DFT results

We ran r²SCAN+D3(BJ)-ATM on Sb substituting for P (next to 3 Nb and 3 Ta) in Ta2Nb4As3P3 (C2) (1 in 9) and found that its calculated gap between filled and empty levels is 0.000 eV. When a tin-on-indium substitution (next to 3 As and 1 Sb) in Al2As2InSb (Pm, no. 6) (1 in 4) is calculated with PBEsol, the calculated gap between filled and empty levels is 0.000 eV. When a neutral H interstitial in Sn2Sb2Te5 (P-3m1) (36-atom cell) is calculated with r²SCAN+rVV10, the calculated gap between filled and empty levels is 0.000 eV. When rhombohedral graphite (C) (R-3m) is calculated with r²SCAN+rVV10+SOC, the calculated gap between filled and empty levels is 0.000 eV. We ran DSH on a copper-on-cadmium substitution in MgCdI4 (magnesium cadmium iodide) (R-3m, no. 166) (1 in 4) and found that its calculated gap between filled and empty levels is 3.982 eV, its net spin moment of the cell is 1 μB and its largest spin moment on one atom is 0.792 μB. When Te substituting for Se in Cd2OSe (Pnma) (12.5% Te) is calculated with r²SCAN, the calculated gap between filled and empty levels is 0.000 eV. When a hafnium-on-tin substitution in CdI2-type tin diselenide (5.56% Hf) is calculated with rVV10, the calculated gap between filled and empty levels is 0.082 eV. When Al substituting for Ga in La5Ru3Ga2 (I213) (1 in 8) is calculated with PBEsol, the calculated gap between filled and empty levels is 0.000 eV. We ran LDA on a rhenium-on-scandium substitution in cubic scandium nitride (1 in 16) and found that its calculated gap between filled and empty levels is 0.000 eV. We ran optB86b-vdW on a neutral yttrium-on-scandium antisite defect (site 4 of 5) in YSc5AlN7 (yttrium scandium aluminum nitride) (Cm, no. 8) (28-atom cell) and found that its calculated gap between filled and empty levels is 0.180 eV. We ran HSE06 on an iridium-on-mercury substitution in tiemannite (mercury selenide) (1 in 16) (remark: doubtful: the moment doesn't fit the electron count, so bands are partly filled on this k-mesh) and found that its calculated gap between filled and empty levels is 0.000 eV, its net spin moment of the cell is 2.75 μB and its largest spin moment on one atom is 1.536 μB. We ran HSE06 on a sulfur-on-chlorine substitution in Cl6CsI (R-3m, no. 166) (1 in 24) and found that its calculated gap between filled and empty levels is 1.606 eV, its net spin moment of the cell is 1 μB and its largest spin moment on one atom is 0.718 μB. When Sb substituting for Te in AgCuIn2Se2Te2 (C2) (1 in 8) is calculated with LDA, the calculated gap between filled and empty levels is 0.000 eV. When an antimony-on-sulfur substitution (next to 1 As and 3 Bi) in AsBi3S6 (Cmc21, no. 36) (1 in 24) is calculated with PBEsol, the calculated gap between filled and empty levels is 0.000 eV. When Au substituting for Ni in HNiOCl (Cm) (1 in 9) is calculated with PBEsol (remark: doubtful), the calculated gap between filled and empty levels is 0.159 eV. When a neutral antimony-on-indium antisite defect (next to 4 Sb) in Al2AsIn2Sb3 (P3m1, no. 156) (32-atom cell) is calculated with HSE06, the calculated gap between filled and empty levels is 0.000 eV.